Crystal; Space group; System; Functional; Remark; Result
As₄Ga₃GeKLa₂O₂; P2₁/m, no. 11; -; HSE06; -; energy of formation -1.4 eV per atom
orthorhombic O₂Re; -; -; GGA-PBEsol; -; "shear modulus 165 GPa; Young's modulus 418 GPa"
FeNaO₂; Pna2₁, no. 33; -; PBEsol+U; without LO-TO splitting; top optical phonon 704 cm⁻¹
Cu₉Hf₄Na₃O₁₈Ti₂; C222₁, no. 20; non-spin-polarized; HSE06; -; density 6.15 g/cm³